Computed values

V substituting for Mo (site 1 of 8) in Ta3WMo8 (P1) (1 in 16) was studied in DFT-PBEsol, where its density of states within about 0.4 eV of the Fermi level equals 0.507 states/eV per atom.

Within MACE-MPA-0 (machine-learned potential), SrPt2Ge (P63/mmc) is found to have a shear modulus (Hill average) of 34.66 GPa, a Young's modulus (Hill average) of 90.80 GPa, an elastic constant C11 of 165.3 GPa, an elastic constant C12 of 85.68 GPa, an elastic constant C13 of 39.72 GPa and an elastic constant C33 of 99.43 GPa.

the rhombohedral ScVO₃(112̄0) surface (R3̄) (5.1-Å-thick slab) was studied in HISS, where its net magnetic moment equals 0.40 μB/atom.

the rhombohedral LiTbSe₂(112̄0) surface (R3̄m) (6.0-Å-thick slab) was studied in DFT (r2SCAN), where its surface energy equals 0.76 J/m2.

A neutral Cu vacancy (site 1 of 2) in hexagonal MnAuCu₆ (P6̄m2) (cell size N_atoms = 24) was studied in WC (remark: not the ground state), where its density of states within about 0.4 eV of the Fermi level equals 0.430 states/eV per atom, its spin polarisation near the Fermi level equals -27.28 %, its net spin moment of the cell equals 12.09 μB and its largest spin moment on one atom equals 3.880 μB.

Within vdW-DF2, a Te-on-I substitution in hexagonal SrCaNI (P6₃mc) (1-in-8 replacement) (remark: doubtful: the moment doesn't fit the electron count, so bands are partly filled on this k-mesh) is found to have a net spin moment of the cell of 0.555 μB and a largest spin moment on one atom of 0.216 μB.

A Hg-on-Ga substitution (site 1 of 5) in orthorhombic ordered In₀.₁₂₅Ga₀.₈₇₅Sb (Pmm2) (1-in-14 replacement) was studied in DFT (r2SCAN), where its lattice constant a equals 4.363 Å, its lattice constant b equals 8.765 Å, its lattice constant c equals 12.48 Å, its mean distance from the doped site to its 4 nearest neighbours equals 2.775 Å and its change in volume per atom equals 0.785 %.

Within DFT (r2SCAN), a film with its surfaces parallel to the (001) planes of CsHg₂GaSe₄ (slab thickness of about 9 Å, indexed in the ordered cell, Hg atoms nearest the surface replaced with Cu) is found to have a largest spin moment on one atom of 0.224 μB.

Within DFT (r2SCAN), the orthorhombic ordered AlAs₀.₂Sb₀.₈(100) surface (Imm2) (8.6-Å-thick slab) is found to have an electron affinity of 4.08 eV.

the rhombohedral FrKI₂(101̄0) surface (R3̄m) (9.0-Å-thick slab) was studied in hybrid DFT (HSE06), where its surface energy equals 0.18 J/m2.

Within DFT (LDA), cubic Ru₅Pt₃Al₈ (Pm3̄m) is found to have a calculated band gap of 0.00 eV.

Within BEEF-vdW, monoclinic Sr₆AsP₂At₃ (C2/m) is found to have a formation energy of -1.50 eV/atom.

Within hybrid DFT (HSE06), tetragonal MgNb₂Rh₃ (P4/mmm) (remark: doubtful: it includes the strain energy of another functional's geometry) is found to have a formation energy of -0.59 eV/atom.

Within DFT-PBEsol, tetragonal MoCo₃ (I4/mmm) is found to have a density of states within about 0.4 eV of the Fermi level of 1.139 states/eV per atom, a spin polarisation near the Fermi level of -15.76 % and a largest spin moment on one atom of 0.958 μB.

A Hg-on-In substitution (site 2 of 3) in orthorhombic Y₂FeIn₈ (Cmmm) (1-in-24 replacement) was studied in MGGAC (remark: doubtful: the cells may be in different spin or electronic states, so their differences needn't come from the stated change), where its net spin moment of the cell equals 6.055 μB.

Within MS0, PbCdSnS3 (P3m1) (remark: doubtful: it includes the strain energy of another functional's geometry) is found to have a formation energy of -0.43 eV/atom.